Q: What does r2SCAN+rVV10 give for TiO2:Y (rutile, 2 Y_Ti + 1 V_O in 8 f.u.) (lowest arrangement found, (110) film clamped to the lattice of IrO2, space group Cm) (remark: not checked against measurements; the rutile cell is partly reconstructed; for one orientation of the dopants)?
A: The Y effective coordination number is 6.1, the largest Y displacement magnitude u_max from ideal positions is 0.34 Å and the largest O displacement magnitude u_max from ideal positions is 0.51 Å.

Task: estimate the r2SCAN+rVV10 result for the antipolar Pbca polymorph of ZrO2 co-substituted with yttrium (6.25% of metal sites) and germanium (3.12% of metal sites) and compensated by oxygen vacancies (1.56% of oxygen sites) (stress-free, one quasi-random Zr29Y2GeO63 cell).
Answer: effective coordination number of yttrium 6.8, mean bond length of yttrium atoms 2.272 Å, effective coordination number of zirconium 6.6, mean bond length of zirconium atoms 2.143 Å, effective coordination number of germanium 5.7 and mean bond length of germanium atoms 1.921 Å

Task: estimate the r2SCAN+rVV10 result for tetragonal (P42/nmc) ZrO2:Y,F with Y at a cation-site fraction of 12.5% and F at an anion-site fraction of 6.25% (stress-free, one quasi-random Zr28Y4O60F4 cell).
Answer: effective coordination number of yttrium 7.5, mean bond length of yttrium atoms 2.288 Å, effective coordination number of zirconium 6.5, mean bond length of zirconium atoms 2.150 Å, effective coordination number of oxygen 3.3 and mean bond length of oxygen atoms 2.161 Å

Q: What does r2SCAN+rVV10 give for tetragonal (P42/nmc) ZrO2 with Y on 12.5% of the cation sites and compensating vacancies on 3.12% of the O sites, with the dopants clustered on neighbouring sites (stress-free, Zr28Y4O62 cell)?
A: The effective coordination number of yttrium is 7.6, the mean bond length of yttrium atoms is 2.319 Å, the effective coordination number of zirconium is 6.8, the mean bond length of zirconium atoms is 2.158 Å, the effective coordination number of oxygen is 3.5 and the mean bond length of oxygen atoms is 2.173 Å.

Task: estimate the r2SCAN+rVV10 result for antipolar Pbca ZrO2 co-doped with 6.25% Y on the cation sublattice and 3.12% F on the anion sublattice (stress-free, one quasi-random Zr30Y2O62F2 cell).
Answer: effective coordination number of yttrium 7.0, mean bond length of yttrium atoms 2.253 Å, effective coordination number of zirconium 6.8, mean bond length of zirconium atoms 2.150 Å, effective coordination number of oxygen 3.4 and mean bond length of oxygen atoms 2.151 Å

Task: estimate the r2SCAN+rVV10 result for the antipolar Pbca phase of ZrO2 with Y substituted on 6.25% of the cation sites and 1.56% of the O sites vacant for charge compensation (clamped to the polar phase's (001) plane at +2% biaxial strain, in its own lowest orientation, one quasi-random Zr30Y2O63 cell).
Answer: effective coordination number of yttrium 6.4, mean bond length of yttrium atoms 2.273 Å, effective coordination number of zirconium 6.7, mean bond length of zirconium atoms 2.159 Å, effective coordination number of oxygen 3.4 and mean bond length of oxygen atoms 2.162 Å

Task: estimate the r2SCAN+rVV10 result for Y/Ta co-substituted Pca2₁ ZrO2 (Y on 12.5% of cation sites, Ta on 12.5% of cation sites) (stress-free, one quasi-random Zr24Y4Ta4O64 cell).
Answer: effective coordination number of yttrium 6.7, mean bond length of yttrium atoms 2.260 Å, effective coordination number of zirconium 6.7, mean bond length of zirconium atoms 2.147 Å, effective coordination number of tantalum 6.4 and mean bond length of tantalum atoms 2.038 Å

Task: estimate the r2SCAN+rVV10 result for anatase TiO2:Y,W (2 Y and 1 W at Ti sites, 8-formula-unit cell) (lowest arrangement found, stress-free, space group P1) (remark: not checked against measurements; the anatase cell is partly reconstructed).
Answer: Y effective coordination number 6.6, largest Y displacement magnitude u_max from ideal positions 0.76 Å, avg. bond distance for W 1.850 Å, minimum W bond distance d_min 1.811 Å, W effective coordination number 4.9 and largest W displacement magnitude u_max from ideal positions 0.80 Å